First-principles data

| Formula | System | Theory | Remark | Binding energy (positive if bound) relative to interstitial H 7.3 Å into the GaAs (Fermi level at the CBM of GaAs) [eV] |
|---|---|---|---|---|
| an As vacancy with added H near the interface of Al2O3 on As-terminated GaAs(001) | 0.7 Å into the GaAs from interface 1, the upper As-terminated (001) face of GaAs against Al2O3 | DFT-r2SCAN | one site in one model; includes a wider rearrangement of the stack; the defect moves or rebonds away from this site; not checked against measurements | 2.19 |